Formula & Space group & System & Theory & Result & lab value \\
\hline
LaNiSnGe & Cmcm & - & PET-OMat-S (machine-learned potential) & maximum zone-centre vibrational frequency of the computational cell 232.3 1/cm & - \\
TaRhCuPt$_{3}$ & R3m & - & PET-OMat-S (machine-learned potential) & maximum zone-centre vibrational frequency of the computational cell 361.9 1/cm & - \\
AuAlS2 & P3m1 & - & PET-OMat-S (machine-learned potential) & maximum zone-centre vibrational frequency of the computational cell 434.4 1/cm & - \\
Pt$_{3}$Mg$_{2}$In & P4/mmm & - & DFT (PBEsol) & maximum zone-centre vibrational frequency of the computational cell 343.4 1/cm & - \\
Cs2CAs2 & C2/m & - & r2SCAN+D3(BJ) & maximum zone-centre vibrational frequency of the computational cell 1128 1/cm & - \\
ScAlO3 & Pm-3m & - & DFT (PBEsol) & maximum zone-centre vibrational frequency of the computational cell 880.1 1/cm; Poisson's ratio (Hill) 0.235; polycrystalline longitudinal elastic wave velocity v$_{l}$ 9.750 km/s; transverse elastic wave velocity in the polycrystal 5.735 km/s; Debye temperature Θ$_{D}$ from the average sound velocity 896.0 K & ScAlO3 (perovskite, Pnma): longitudinal speed of sound = 10.08 km/s (isotropic aggregate), transverse speed of sound = 5.72 km/s (isotropic aggregate value) \\
SrZnIn2Pb & I4mm & - & PET-OMat-S (machine-learned potential) & maximum zone-centre vibrational frequency of the computational cell 157.9 1/cm & - \\
WNiRh & Amm2 & periodic 1/1 multilayer & SevenNet-0 (machine-learned potential) & maximum zone-centre vibrational frequency of the computational cell 218.9 1/cm & - \\
Ba2Sr2SeSTe2 & Pmm2, no. 25 & 1 + 1 superlattice & PET-OMat-S (machine-learned potential) & maximum zone-centre vibrational frequency of the computational cell 194.6 1/cm & - \\
AuGaS$_{2}$ & I$\bar{4}$2d & - & PET-MAD-S 1.6 (machine-learned potential) & maximum zone-centre vibrational frequency of the computational cell 352.6 1/cm & - \\
Ta$_{2}$WFe & P4/mmm & - & DFT (PBEsol) & maximum zone-centre vibrational frequency of the computational cell 237.3 1/cm; Poisson's ratio (Hill) 0.349; polycrystalline longitudinal elastic wave velocity v$_{l}$ 4.674 km/s; transverse elastic wave velocity in the polycrystal 2.248 km/s; Debye temperature Θ$_{D}$ from the average sound velocity 303.1 K & - \\
Zr$_{2}$Co$_{2}$Pd & Immm & - & EAM (force field) & maximum zone-centre vibrational frequency of the computational cell 302.4 1/cm & - \\
AgCuZrS$_{3}$ & Cmcm & - & PET-OMAD-S (machine-learned potential) & maximum zone-centre vibrational frequency of the computational cell 320.1 1/cm & - \\
TiRhNi$_{4}$ & F$\bar{4}$3m & - & DFT (PBEsol) & maximum zone-centre vibrational frequency of the computational cell 438.8 1/cm; Poisson's ratio (Hill) 0.295; polycrystalline longitudinal elastic wave velocity v$_{l}$ 6.435 km/s; transverse elastic wave velocity in the polycrystal 3.470 km/s; Debye temperature Θ$_{D}$ from the average sound velocity 508.8 K & - \\
KTiO$_{3}$ & C2/m & - & MACE-MPA-0 (machine-learned potential) & maximum zone-centre vibrational frequency of the computational cell 902.2 1/cm & - \\
BaSrCu2Si4 & Amm2 & 1 + 1 superlattice & MACE-MPA-0 (machine-learned potential) & maximum zone-centre vibrational frequency of the computational cell 339.3 1/cm & - \\